Computed values

PbAgAsS4 in I-4 by DFT-r2SCAN (remark: doubtful: two programs disagree under PBEsol) -> cell volume per atom 29.0 Å³/atom
YNi2Zn in No. 51 by DFT-r2SCAN -> maximum first-shell bond length around nickel 2.893 Å
ordered Si0.5Ge0.5S2 in No. 5 by DFT-PBEsol -> energy per atom referenced to the I-4 atomic arrangement 3.314 meV/atom
ErSeI in Pmmn, -0.5% biaxial strain in the (001) plane by HSE06+D3(BJ) (remark: not the ground state; doubtful) -> theoretical bandgap energy 2.84 eV